Computed values

Task: estimate the PET-OMat-S (machine-learned potential) result for Ru₃VTe₆ (space group No. 148) (remark: doubtful: the cell and its end members may not have kept one structure).
Answer: formation energy referenced to the R3̄ phases of Ru₂Te₃ and V₂Te₃ -47.66 meV/atom